[PBE+D3(BJ)] Si2AsP, sheet (remark: doubtful: it includes the strain energy of another functional's geometry): mixing energy relative to isostructural SiP and SiAs sheets = 4.255 meV/atom
[r²SCAN+D3(BJ)] Si3As2P, sheet (remark: doubtful: it includes the strain energy of another functional's geometry): mixing energy relative to isostructural SiP and SiAs sheets = 5.807 meV/atom